Mn3Al (I4/mmm), (001) surface
functional: DFT-r2SCAN
surface energy σ: 1.91 J m-2

TiTa2ON4 (Cmcm), (001) face
functional: DFT-r2SCAN
remark: may be polar
surface energy σ: 1.95 J m-2

Sc4InGa (P-6m2), (11-20) face
functional: DFT-r2SCAN
surface energy σ: 1.17 J m-2

KHg4Ga5Se6S6 (P1), (10-1) surface
functional: DFT-r2SCAN
surface energy σ: 0.35 J m-2